Calculated properties

Compound & System & Method & Hirshfeld partial charge on lanthanum [e] & Hirshfeld charge per Cl atom [e] & Hirshfeld fragment charge q(NEtMe) [e] & net Hirshfeld spin population at the La site & Hirshfeld spin population per Cl atom & Hirshfeld fragment spin of the N-ethyl-N-methylamido moiety \\
\hline
gaseous LaCl2(NEtMe)⁻ & doublet, anion of: dichloro(ethylmethylamido)lanthanum & ωB97X-D3(BJ) & 0.23 & -0.43 & -0.38 & 0.92 & 0.01 & 0.05 \\
gaseous LaCl2(NEtMe)⁺ & doublet, cation of: dichloro(ethylmethylamido)lanthanum & ωB97X-D3(BJ) & 1.02 & -0.25 & 0.49 & 0.03 & 0.00 & 0.96 \\